Computed values

DFT (PBEsol) gives InScAl2N4 (P3m1) a calculated minimum direct band gap of 1.542 eV.